Within AM05, Ti (R-3m, no. 166) (uniaxially strained by +1.6% along [1-100], zero transverse strain) is found to have an average DOS within approximately ±0.2 eV of the Fermi level of 1.303 states/eV per atom and a ⟨vF⟩ of 2.659 10⁵ m/s.